{"compound": "Mg2Ag3In3", "space_group": "P-6m2", "system": "biaxially strained by +2.4% in the (0001) plane", "method": "LDA", "average volume per atom [A^3/atom]": 19.5}
{"compound": "FeCo2NiB4", "space_group": "Pm", "system": "biaxially strained by -3% in the (100) plane", "method": "PBE", "lattice constant a [angstrom]": 4.047, "lattice parameter b [angstrom]": 2.944, "c lattice constant [angstrom]": 5.091, "D_calc [g/cm³]": 7.546, "avg. NN distance r_NN [angstrom]": 1.937, "minimum distance from Ni to its nearest neighbors [angstrom]": 2.107}
{"compound": "TaSbV2O10", "space_group": "P4", "system": "biaxially strained by +1.6% in the (001) plane", "method": "RPBE", "remark": "doubtful", "electron band mass [mₑ]": 1.21}
{"compound": "Al3PAsSb", "space_group": "Cm", "method": "PBEsol", "average Al-site bond length (4 nearest neighbors) [angstrom]": 2.498}